{"compound": "Ca2La3Sb3O14", "space_group": "R-3m", "system": "at 300 K", "method": "DFT-r2SCAN", "median mean free path of heat carriers [nm]": 34, "median phonon group velocity (heat-carrying modes) [km/s]": 3.5, "median relaxation time τ of the heat carriers [ps]": 6.1}